Calculated properties

formula; symmetry; system; functional; remark; result
Ba2CaYTe4; P2/m; neutral Te vacancy (next to 3 Ba, 2 Ca and 1 Y), 32-atom cell, from the pure elements; r2SCAN+SOC; doubtful: it includes the strain energy of another functional's geometry; defect formation energy 4.6 eV
monoclinic ordered In0.25Al0.75N; Pm; -; GGA-PBEsol; -; "calculated widest gap near the Fermi level 2.073 eV; calculated gap between filled and empty levels 2.073 eV"
wolframite-type iron(II) molybdate; -; (110) face, d_slab = 3.6 Å; optB86b-vdW+SOC; doubtful: it includes the strain energy of another functional's geometry; surface energy 1.0 J/m2
monoclinic Sc6GeS5; C2/m; -; r2SCAN meta-GGA; -; mean distance from S to its 6 nearest neighbours 2.635 Å